crystal & symmetry & system & theory & remark & ionization potential [eV] \\
\hline
yttrium scandium indium nitride YScInN3 & P4/nmm & (100) face, 9.9 Å thick film & r2SCAN+rVV10 & - & 3.9 \\
Rb2RuCl5Br & I4mm & (100) face, 3.5 Å thick film & HSE06 & - & 7.0 \\
MgS2 & Pa-3 & (001) surface, 15.2 Å film & r2SCAN & - & 5.8 \\
lead oxide PbO & P2_12_12_1 & (100) face, 7.9 Å thick film & r2SCAN & - & 4.6 \\
Ti2TeSe6 & C2/m & sheet, 1L & HSE06+D3(BJ) & - & 5.7 \\
Pb3SnS4 & R-3m & (10-10) surface, 6.0 Å film & LDA & - & 4.6 \\
Hf3S4Se2 & - & sheet & HSE06 & - & 6.6 \\
ZrSHBr & - & neutral Zr-site vacancy (VZr) in a sheet, supercell size: 48 atoms & r2SCAN & doubtful & 5.2 \\